DFT results

ScAl2N3 (Amm2, orthorhombic)
functional: PET-OMAD-S (machine-learned potential)
bulk modulus B0: 190 GPa

GaBN2 (P3m1, trigonal)
functional: DD-PBE0
theoretical lowest direct band-gap energy E_dir: 4.922 eV

InGa3Tl4Se8 (P3m1, trigonal)
functional: r2SCAN0
theoretical lowest direct band-gap energy E_dir: 1.148 eV

Na5BiO5 (C2/m, monoclinic)
functional: DFT (PBEsol)
CBM effective mass: 0.37 m0